Computed values

[r2SCAN with HSE06 band edges] luzonite Ga₀.₇₅Al₀.₂₅As, Ta interstitial, an ordered alloy (remark: a lower state may be missing; spin-orbit coupling matters here, and is left out; less sure for a partly filled d or f shell; a charge may not be stable): acceptor ionization energy (0/−1) = 1.63 eV, Ec − ε(0/−1) = 0.04 eV
[DFT (PBEsol)] anatase polymorph of TiO₂ with 1 Y and 1 Sb incorporated substitutionally at Ti sites for every 16 formula units, lowest arrangement found, stress-free, space group C2, the ideal anatase cell's axes a ≤ b (remark: not checked against measurements; the cell is polar, so this may be a frozen ferroelectric's response; includes local shifts around the defects): ionic polarization P_ion (nominal charges) = 1.9 μC cm⁻²
[harmonic transition-state theory on optB88-vdW//rev-vdW-DF2] the reaction SiF3I* → SiF3* + I* on Si-terminated Mo5Si3(110) (remark: the same calculation in rev-vdW-DF2 missed its lab check on barriers): base-10 logarithm of the forward reaction rate constant in s⁻¹ at 200 °C = 10.9, base-10 logarithm of the forward reaction rate constant in s⁻¹ at 300 °C = 11.2, base-10 logarithm of the forward reaction rate constant in s⁻¹ at 400 °C = 11.4, log10 of the reverse rate constant in s⁻¹ at 300 °C, per site at unit coverages = -4.7, log10 of the reaction probability per incident gas molecule at 300 °C = -1.8
[HSE06 on r2SCAN geometries] amorphous In-Ga-Zn oxide (In:Ga:Zn = 2:1:3), In atom (bonded to 6 O at 2.09 to 2.34 Å), defect-free, quenched sample 7 (remark: such values missed their lab check, which had only other elements; a learned potential made the glass; the sign means little, as η is near 1): ¹¹⁵In quadrupolar coupling constant C_Q = -204 MHz
[rev-vdW-DF2] pristine (10-10) surface of wurtzite ZnO, ordered monolayer of the carboxylic acid C13H26O2 (R-COOH → RCOO* + H*, R = dodecyl, H* on a surface anion), 3.98 molecules per nm², 2 per cell (remark: this kind of calculation missed its lab check): molecular layer thickness, taken as the vertical distance from the uncoated surface's top atom to the layer's top atom, H not counted = 13.5 angstrom
[ωB97M-V//r2SCAN+rVV10] ZnF2(110), ligand transfer F* + SiCl(CH3)3 → Cl* + SiF(CH3)3, which hands Cl to a top Zn atom (originally bonded to 5 F), 1.65 nm² cell (remark: not checked against measurements): relative energy of the most stable bound configuration found, referenced to the separated reactants = -1.84 eV, ΔE_reaction, most strongly bound state found to noninteracting products = 1.17 eV
[r2SCAN meta-GGA] Ag impurity at the (21-31) twin boundary of hcp Ru, substituting for Ru 1.6 Å from the boundary plane, one solute atom per 0.93 nm² (remark: this method missed its lab check): dopant or impurity segregation energy, bulk Ru substitutional site as zero (negative if trapped) = -0.79 eV
[HISS] alpha-aluminium oxide (R-3c), defect pair of a Mg dopant on an Al site and a H interstitial, net spin 0 μB at charge 0 and 1 μB at charge -1, in a metastable form at charge 0 (remark: one charge is never the lowest (negative U)): ΔQ (0/-1) = 2.23 amu^½ Å, largest atomic displacement between the 0 and -1 charge states = 1.03 angstrom
[binary-encounter-Bethe (BEB) theory on G0W0 levels//ωB97X-D3(BJ)] gaseous MoF5Cl, name: chloropentafluoromolybdenum (remark: not checked against measurements): total electron ionization (EI) cross-section maximum = 12.7 Å², electron energy at the ionization cross section maximum = 105 eV
[transition-state theory with Eckart tunneling on r2SCAN-D4//ωB97X-D3(BJ)] bimolecular gas-phase exchange Mo(CH₂CHCH₂)₄ + BH₃ → MoH(CH₂CHCH₂)₃ + BH₂CH₂CHCH₂ (remark: not checked against measurements; the pair may be trapped as a complex): log₁₀[k∞(100 °C)/(cm³ molec⁻¹ s⁻¹)] = -19.0, log₁₀[k∞(200 °C)/(cm³ molec⁻¹ s⁻¹)] = -17.8, log₁₀[k∞(300 °C)/(cm³ molec⁻¹ s⁻¹)] = -16.9, log₁₀[k∞(400 °C)/(cm³ molec⁻¹ s⁻¹)] = -16.3
[PBEsol ΔSCF on HSE06 geometries] HfO₂ on Al₂O₃ (both amorphous), O atom (bonded to 3 Al at 1.73 to 1.89 Å; 1.8 Å from the defect's centre; 3.1 Å into the amorphous Al2O3 from the interface) at an O vacancy (charge +2; 1.9 Å into the amorphous Al2O3 from the interface) in a stack (remark: atoms' shifts narrowly missed their lab check; one small model of the interface; includes a wider rearrangement of the stack): O 1s XPS peak shift toward higher binding energy from the average position inside the amorphous Al₂O₃ before the defect is introduced = 0.61 eV, O 1s initial-state shift with respect to the average binding energy in the interior of the amorphous Al₂O₃ without the defect = 0.52 eV, O 1s final-state shift, referenced to the mean peak position in the interior of the pristine amorphous Al₂O₃ = 0.09 eV
[HSE06 hybrid DFT] baddeleyite (zirconium oxide), Ga dopant on a Zr site, with the pure elements as reservoirs (remark: a hybrid suits this metal reservoir poorly; not checked against measurements): defect formation energy ΔHD,q (q = -3, EF = EV) = 19.63 eV
[r2SCAN meta-GGA] vanadium disilicide (VSi₂) (P6₂22), unsupported (10-11) film with a thickness of 0.41 nm, made, 9 atomic layers, both faces Si-terminated and cut 0.60 Å above the next Si layer, 300 K, current along [11-2-3] (remark: not checked against measurements; magnetic here, unlike the bulk, perhaps spuriously): ballistic conductance per unit width = 1.36 G₀/nm, Sharvin conductance per unit cross section GSh/A = 0.259 ×10¹⁵ S/m², ballistic conductance per unit area normalised by its bulk value = 0.591, σ/σ_bulk (same constant τ) = 0.380, G↑/(G↑ + G↓) in the ballistic limit (↑ = majority spin) = 29 %
[PBEsol ΔSCF on r2SCAN+rVV10 geometries] bare Pt(111) surface, surface Pt atom (bonded to H and 9 Pt; 0.1 Å above the adsorbate-free surface's top heavy atom) beside the adsorbed product of the step OH* → O* + H* (earlier: OH is adsorbed alone), coverage 0.94 per nm² (remark: the program warned about the relaxation's electronic state; the product may have lower forms): Pt 4f7/2 binding energy (referenced to the Fermi level, calibrated to one measured line) = 71.47 eV, Pt 4f7/2 binding energy shift relative to the substrate peak = 0.41 eV
[transition-state theory on HSE06-D3(BJ)//r2SCAN+rVV10 with a ωB97M-V cluster correction] (101) surface of α-cristobalite SiO₂ with 4.9 Q³ silanols per nm², reaction O-SnCl3* + H2O → O-SnCl2(OH)* + HCl (co-reactant's ligand exchange; following O-H* + SnCl4 → O-SnCl3* + HCl; the grafted Sn is bonded to one O of the surface), 1.63 nm² cell (remark: r2SCAN+rVV10 missed its lab check on barriers; the products lie above the transition state): log10 surface reaction rate constant (s⁻¹, from the adsorbed state, 400 °C) = 5.0
[r2SCAN meta-GGA] ZnSe (F-43m) at 6.25% Li occupancy of the Zn site (1.4×10²¹ Li atoms per cm³), periodic array of neutral dopants, at the undoped r2SCAN lattice, no spin-orbit coupling (remark: not checked against measurements): VBM shift upon doping, with host-core alignment = 0.072 eV, Bloch spectral weight of the VB edge = 98 %, Li contribution to the valence band maximum = 0.6 %, shift of the conduction band minimum on doping, referenced to the host atomic cores = 0.217 eV, band-unfolding weight of the CBM state = 95 %, CBM weight on Li = 0.6 %
[DFT (PBEsol)] a 6-atom Ru cluster on β-Si3N4(10-10) with 4.5 NH2 and 4.5 NH per nm², lowest form found, unreacted with the surface (remark: the same calculation in r2SCAN+rVV10 missed its lab check; the flat form isn't level): energy per atom relative to the bulk metal = 2.76 eV, Eb = (E_slab + n E_atom − E_cluster/slab)/n = 5.01 eV
[harmonic transition-state theory on RPBE//rev-vdW-DF2] Cl loss from MoCl₄* to form MoCl₃* and Cl* on the Si-terminated (112) facet of tetragonal-phase MoSi₂ already carrying 16.9 Si adatoms per nm², 1.24 nm² cell (remark: the surface itself rearranges; the layer rearranges into a lower form than its reference; the layer has a lower arrangement that the search missed; counts from the reactant's rearranged layer; the barrier may be too low, as DFT didn't follow the whole path; may be too fast, as any rise to the separated fragments isn't counted): base-10 logarithm of the forward reaction rate constant in s⁻¹ at 200 °C = 11.5, base-10 logarithm of the forward reaction rate constant in s⁻¹ at 300 °C = 11.8, base-10 logarithm of the forward reaction rate constant in s⁻¹ at 400 °C = 12.0
[r2SCAN+rVV10//rev-vdW-DF2] O loss from adsorbed HCOOH to give CHOH* and O* on Mo(321) after preadsorption of 2.4 C5H5 per nm², 1.67 nm² cell (remark: not checked against measurements; the layer has a lower arrangement that the search missed): ΔE_rxn (species adsorbed separately) = -1.19 eV
[r2SCAN meta-GGA] Al3Ir (P63/mmc), free-standing 1.2 nm thick (10-10) film, 10 atomic layers, both faces Al-terminated (remark: partly reconstructed from the ideal cut): geometry-optimised interlayer separation (layers 1 and 2 from the top) = 1.247 angstrom, geometry-optimised interlayer separation (layers 2 and 3 from the top) = 1.210 angstrom, geometry-optimised interlayer separation (layers 3 and 4 from the top) = 1.283 angstrom
[r2SCAN ΔSCF on r2SCAN+rVV10 geometries] hydroxylated anatase TiO₂ (001) facet with 4.7 singly coordinated OH groups per nm², surface Ti atom (bonded to 6 O; 1.5 Å below the adsorbate-free surface's top heavy atom; Ti-O 1.83 to 2.18 Å) beside intact adsorbed ZrCl4, coverage 0.78 per nm² (remark: its lab check passed, but had no case like this; the real surface's full reconstruction is left out; less sure, as electrons probably drifted into a level that the hole pulls down; less sure for a transition metal in a compound): Ti 2p3/2 binding energy shift relative to the substrate peak = 0.00 eV, final-state term of ΔEB(Ti 2p3/2) relative to the substrate peak = 0.01 eV
[LAK on r2SCAN geometries] amorphous In-Ga-Zn-O (In:Ga:Zn = 2:1:2), O atom (bonded to 3 In and 1 Zn; 3.22 Å from the defect) at an O vacancy (charge +2; the missing O was bonded to 2 In, 1 Ga and 1 Zn; nearest metals Ga at 1.6 Å, Zn at 1.9 Å, In at 2.5 Å, In at 2.7 Å and In at 3.3 Å) (remark: such values missed their lab check; a learned potential made the glass; includes a lasting rearrangement of the glass): ¹⁷O quadrupole coupling constant (C_Q) = -2.00 MHz
[rev-vdW-DF2] Si0.5Ge0.5(100)-(2×1), with one H on each dimer atom, band of the C-H stretch of CH2 bonded to C and N (mixed with the symmetric C-H stretch of CH3 bonded to N; the lower in wavenumber of 2 such; 3 modes per cell) at the reacting site after the step Si-H* + Hf(NEtMe)4 → Si-Hf(NEtMe)3* + HNEtMe, 1.2 nm² cell (remark: not checked against measurements; one random arrangement of the alloy; the product may have lower forms): absolute IR intensity A per cell (E-field perpendicular to the surface) = 80 km/mol
[rev-vdW-DF2] bare Cu(111), ordered monolayer of the carboxylic acid C8H8O2 (R-COOH → RCOO* + ½ H2, R = benzyl) (remark: this kind of calculation missed its lab check): SAM packing density with the lowest energy per adsorbate (3.64 vs 4.55 vs 5.21) = 4.55 molecules/nm²
[r2SCAN meta-GGA] zirconium mononitride (ZrN) (Fm-3m), in hydrostatic tension: three times the bulk modulus (3B) = 787 GPa
[harmonic transition-state theory on rev-vdW-DF2] the reaction CH3* → CH2* + H* on Si-terminated NiSi2(111) precovered with 3.5 CH3 per nm², 1.15 nm² cell (remark: this method missed its lab check on clean surfaces' barriers): base-10 logarithm of the forward reaction rate constant in s⁻¹ at 200 °C = -3.8, base-10 logarithm of the forward reaction rate constant in s⁻¹ at 300 °C = -1.0, base-10 logarithm of the forward reaction rate constant in s⁻¹ at 400 °C = 1.0, log10 of the reverse rate constant in s⁻¹ at 300 °C, per site at unit coverages = 6.3
[HSE06 (relaxed in HSE06)] substitutional F at the O site in a-InGaZnO with In:Ga:Zn = 2:2:1, at an O site originally bonded to In at 2.05 Å, In at 2.07 Å, In at 2.14 Å, Fermi level at the conduction band minimum, against ½F2 and ½O2 (remark: a learned potential made the glass; not checked against measurements; one site in one model): formation energy in charge state +1 = -1.09 eV
[DFT (PBEsol)] pristine Rh(111), band of the bend of CH bonded to two C and Rh (the 2nd highest in wavenumber of 6 such; one mode per cell) at the reacting site before the step C5H5* + H* → CpH (earlier: CpH dissociates at a bond to H), 1.0 nm² cell (remark: such values missed their lab check in r2SCAN+rVV10): harmonic wavenumber = 1198 1/cm
[r2SCAN+rVV10] Nb(110) surface carrying 4.3 adsorbed hydrogen atoms per nm², with no termination before adsorption, 0.92 nm² cell: number of back bonds broken in the simulation cell = 0
[LAK on r2SCAN geometries] amorphous In-Ga-Zn-O (In:Ga:Zn = 2:3:1), Ga atom (bonded to 6 O; to 5 O without the defect; 2.48 Å from the defect) at an O vacancy holding two H (charge +2; as one H on metal and a hydroxyl; the missing O was bonded to 2 In and 2 Ga; nearest metals Ga at 1.9 Å, Ga at 2.4 Å, In at 2.5 Å, In at 3.0 Å and In at 3.4 Å) (remark: such values missed their lab check; a learned potential made the glass): ⁷¹Ga quadrupole coupling constant (C_Q) = -10.2 MHz
[r2SCAN meta-GGA] amorphous gallium-zinc oxide (1:1 Ga:Zn), Zn atom (bonded to 4 O; 3.87 Å from the defect) at an O vacancy (charge 0; the missing O was bonded to 1 Ga and 3 Zn; nearest metals Zn at 1.5 Å, Zn at 1.6 Å, Zn at 1.9 Å, Ga at 1.9 Å and Zn at 3.7 Å) (remark: such values missed their lab check; a learned potential made the glass): C_Q(⁶⁷Zn) = -12.5 MHz, asymmetry parameter of the nuclear quadrupole interaction = 0.58
[r2SCAN on HSE06 geometries] wurtzite aluminium nitride (P6₃mc), defect pair of a Ca dopant on an Al site and a H interstitial, charge -1, spin 1/2, about Cs symmetry, nucleus: Al with 4 N at 1.88 to 1.90 Å, 4.02 Å from the atom with the most spin (remark: this charge is never the stable one; the isotropic part lacks core polarization): ²⁷Al Fermi contact coupling A_iso = 25.5 MHz, ²⁷Al dipolar hyperfine coupling b (A∥ = a_iso + 2b) = 2.23 MHz